First-principles data

the Bethe-Salpeter equation for an X-ray absorption spectrum (on r2SCAN's bands) run on Rb2RuNOF5 (I4mm) finished: O K-edge XANES first-peak cross section (BSE) = 6.48 Mb
the Bethe-Salpeter equation for an X-ray absorption spectrum (on r2SCAN's bands) run on Ca₂(O₂)Cl₂ (C2/m) finished: O K-edge XANES first-peak cross section (BSE) = 5.25 Mb
the Bethe-Salpeter equation for an X-ray absorption spectrum (on r2SCAN's bands) run on (NO)(PF₆) (Pa3̄) finished: O K-edge XANES first-peak cross section (BSE) = 10.45 Mb
the Bethe-Salpeter equation for an X-ray absorption spectrum (on r2SCAN's bands) run on (OF₂)(PF₅) (P1̄) finished: O K-edge XANES first-peak cross section (BSE) = 10.26 Mb
the Bethe-Salpeter equation for an X-ray absorption spectrum (on r2SCAN's bands) run on LiBe₅NOF₁₂ (P1) finished: O K-edge XANES first-peak cross section (BSE) = 9.18 Mb
the Bethe-Salpeter equation for an X-ray absorption spectrum (on r2SCAN's bands) run on Bi₂OF₄ (P1̄) finished: O K-edge XANES first-peak cross section (BSE) = 3.37 Mb
the Bethe-Salpeter equation for an X-ray absorption spectrum (on r2SCAN's bands) run on Ca(OF2)2(PF6)2 (P-1) finished: O K-edge XANES first-peak cross section (BSE) = 10.17 Mb
the Bethe-Salpeter equation for an X-ray absorption spectrum (on r2SCAN's bands) run on RbHfNOF₆ (P3m1) finished: O K-edge XANES first-peak cross section (BSE) = 9.24 Mb
the Bethe-Salpeter equation for an X-ray absorption spectrum (on r2SCAN's bands) run on TaOBr₃ (C2/m) finished: O K-edge XANES first-peak cross section (BSE) = 3.16 Mb
the Bethe-Salpeter equation for an X-ray absorption spectrum (on r2SCAN's bands) run on TaOCl₂ (C2/m) finished: O K-edge XANES first-peak cross section (BSE) = 2.70 Mb
the Bethe-Salpeter equation for an X-ray absorption spectrum (on r2SCAN's bands) run on AlNOF₄ (P4bm) finished: O K-edge XANES first-peak cross section (BSE) = 10.24 Mb